We ran HSE06 fit to orders on Y2MnFeO6 (space group P21/c) (transition: Curie) and found that its MFA Curie temperature from a fit to magnetic orderings calculated with HSE06 is 331 K, its Curie–Weiss temperature Θ_CW from a spin-model fit to HSE06 energies of magnetic orders is -370 K, its spin-wave bandwidth (HSE06, total-energy mapping) is 46 meV and its spin-wave stiffness constant from a fit to HSE06 energies of magnetic configurations is 563 meV Å².
We ran HSE06 fit to orders on the chromium oxide Cr₆O₁₁ (space group P1̄, #2) (transition: Curie) and found that its MFA Curie temperature from a fit to magnetic orderings calculated with HSE06 is 354 K, its Curie–Weiss temperature Θ_CW from a spin-model fit to HSE06 energies of magnetic orders is 309 K, its spin-wave bandwidth (HSE06, total-energy mapping) is 157 meV and its spin-wave stiffness constant from a fit to HSE06 energies of magnetic configurations is 45 meV Å².
When the barium chromium oxide Ba₅Cr₅O₁₄ (space group P3̄m1, #164) (transition: Curie) is calculated with HSE06 fit to orders, the MFA Curie temperature from a fit to magnetic orderings calculated with HSE06 is 329 K, the Curie–Weiss temperature Θ_CW from a spin-model fit to HSE06 energies of magnetic orders is -264 K and the spin-wave bandwidth (HSE06, total-energy mapping) is 83 meV.
When MnNiDy₂O₆ double perovskite (transition: Curie) is calculated with HSE06 fit to orders, the MFA Curie temperature from a fit to magnetic orderings calculated with HSE06 is 153 K, the Curie–Weiss temperature Θ_CW from a spin-model fit to HSE06 energies of magnetic orders is 145 K, the spin-wave bandwidth (HSE06, total-energy mapping) is 68 meV and the spin-wave stiffness constant from a fit to HSE06 energies of magnetic configurations is 71 meV Å².